DFT results

rhombohedral Al2 Cr3 Cu1 S8 (space group R3m, rhombohedral)
functional: HSE06
theoretical minimum direct energy gap: 2.14 eV